DFT results

Calculations on vacancy-mediated germanium diffusion in Ta2C (P-3m1) (substitutional on the Ta site, paired with V_Ta) with r²SCAN yield a transition-state germanium magnetic moment of 0 Bohr magnetons, a relaxation volume at the saddle point of -3.5 Å^3, a closest Ge-C contact in the saddle-point configuration of 2.18 angstrom and a closest Ge-Ta contact in the saddle-point configuration of 2.62 angstrom.